{"compound": "amorphous Ta2O5 with 4.7 OH/nm²", "system": "reaction O-H* + MoCl5 → O-MoCl4* + HCl at a full inhibitor layer of butylphosphonic acid (bound by BuPO3H2 + OH* → PC4H10O3* + H2O; 4.7 per nm²), less one molecule per cell,, simulation cell cross-section 1.27 nm²", "method": "rev-vdW-DF2//r2SCAN+rVV10", "remark": "not checked against measurements; one patch of a glass that a learned potential made; other bonds change too; the reference layer relaxed to a lower form; the separated products may be too high; the slab has a lower form", "reaction energy (from the separated reactants to the separated products) [eV]": 0.54}
{"compound": "initial intermediate in the rupture of the Si-N bond of Si(NH2)F2-N(SiH3)2, a molecular model of silicon nitride, by the HF2⁻ anion in water", "system": "3 further explicit waters, etchant at 1 mol/L, associative path; at this point: adduct", "method": "ωB97M-V/SMD//B3LYP-D4", "Si-N Wiberg bond order (bond to the leaving group)": 0.71, "intrinsic atomic orbital charge on the central Si [e]": 1.90, "intrinsic atomic orbital charge on the leaving N [e]": -1.33}
{"compound": "diamond cubic Si", "space_group": "Fd-3m, No. 227", "system": "substitutional B dopant neighboring a Cr interstitial defect, charge +1, spin 2, about Cs symmetry, nucleus: Cr with 1 B at 2.23 Å and 9 Si at 2.47 to 2.82 Å, part of the defect and with the most spin", "method": "HSE06 hybrid DFT", "net spin on the atom (in its Voronoi cell) [electrons]": 3.465, "net s spin on the atom (in its PAW sphere) [electrons]": 0.031, "net p spin on the atom (in its PAW sphere) [electrons]": 0.038, "net d spin on the atom (in its PAW sphere) [electrons]": 3.269}
{"compound": "amorphous In-Zn oxide (In:Zn = 2:1)", "system": "In atom (bonded to 6 O; 3.56 Å from the defect) at an O vacancy (charge 0; the missing O was bonded to 3 In; nearest metals In at 1.6 Å, In at 2.0 Å, In at 2.3 Å, In at 3.6 Å and In at 3.6 Å)", "method": "LAK on r2SCAN geometries", "remark": "such values missed their lab check, which had only other elements; a learned potential made the glass; it may ionize in a larger cell", "quadrupole coupling C_Q of ¹¹⁵In [MHz]": -322}